DFT results

an Y5Co2Te2(010) slab (space group Cmcm) was studied in r2SCAN meta-GGA, where its surface formation energy equals 0.8 J m-2. Experimentally, HfO2 (phase not stated) has a band gap of 5.55 eV. Within HSE06 hybrid DFT, t-hafnia is found to have a theoretical band gap of 6.4 eV. Zr6Nb6C11 (space group C2/m) was studied in r2SCAN meta-GGA, where its r²SCAN ΔE_ads(F) equals -1.999 eV. As measured, CaSnSiO5 (C2/c) has a density of 4.3 g/cm³ (malayaite). Within r2SCAN meta-GGA, malayaite (CaSnSiO5) is found to have a mass per unit volume of 4.52 g/cm^3, an energy relative to competing phases of -3 meV atom⁻¹ and a cohesive energy of 5.75 eV per atom. MgCd2O3 (space group Cmc21) was studied in HSE06 hybrid DFT (remark: or more), where its minimum vertical separation between the two lowest conduction bands near the CBM (HSE06) equals 3 eV. Within HSE06+D3, SnTe7S16 (space group R-3m) is found to have a net magnetization of 0.0 μ_B/atom. An arsenic interstitial defect (As_i) in Hf8C4N (space group R-3m) was studied in r2SCAN meta-GGA, where its Eb of one added As atom equals 1.07 eV, its ΔV_rel(As_i) equals 22.6 Å^3 and its change in total cell magnetisation on addition of one arsenic atom equals 0.00 μB. Within r2SCAN+rVV10, CaHfSb2 (space group R-3m) is found to have an atomic volume of 28 Å³ per atom. Within r2SCAN meta-GGA, Ta (space group Im-3m) is found to have an average energy of a set of vacancies of 3.12 eV. YAlC (space group P4/nmm) was studied in r2SCAN meta-GGA, where its mass per unit volume equals 4.21 g/cm^3, its energy relative to competing phases equals 85 meV atom⁻¹, its cohesive energy equals 5.54 eV per atom and its DOS at EF equals 0.22 per eV per atom. Within r2SCAN meta-GGA, an Y2AlH2(041) slab (space group Cmcm) is found to have a workfunction of 4.0 eV. Within r2SCAN+rVV10, Gd7Ni2Te2 (space group Imm2) is found to have a ΔEf of -0.7 eV per atom. Within r2SCAN+rVV10, a Hf3Sn(010) slab (space group Cmcm) is found to have a surface formation energy of 1.8 J m-2. BiMoO4 (space group P21/c) was studied in r2SCAN+rVV10, where its maximum local moment m_max equals 0.43 μB, its Js equals 0.14 T and its ferromagnetic stabilization energy relative to the lowest competing magnetic order equals 3 meV per magnetic atom. Within HSE06 hybrid DFT, HgMnTeO6 (space group P312) is found to have a theoretical band gap of 3.0 eV. A neutral missing titanium atom (VTi) in Na4Ti5O12 (space group Cm) was studied in r2SCAN meta-GGA, where its change in total cell magnetization due to one vacancy equals 0.00 μB.